Simulation summary

crystal; space group; case; method; calculated E_g^dir [eV]
GeO3Sn; R-3, No. 148; -; HSE06; 3.972
Br2HK; I4/mcm, No. 140; (100) facet, 7.3 Å thick film; LDA; 4.529
Cl2Rb; I4/mmm, No. 139; (100) facet, 4.5 Å thick film; r²SCAN+SOC; 2.998
plumboselite (O5Pb3Se); Cmc21, No. 36; -; r2SCAN; 3.041
Mg2CdS2Se; Cmc21; (100) surface, 18.5 Å film; r²SCAN+D4; 3.058
ordered AlP0.4Sb0.6; Imm2, No. 44; (100) facet, 6.2 Å thick film; HSE06; 0.999
ordered InP0.75Sb0.25; -; (11-20)-oriented slab, approximately 11 Å thick, {110} in cubic notation, with bismuth replacing the outermost antimony; HSE12s; 1.353
Mo2SSe2Te; Cm; -; HSE06+D3; 1.647